First-principles data

crystal, symmetry, functional, calculated band gap [eV]
La4Hf3O12, #148, HSE06 hybrid DFT, 5.9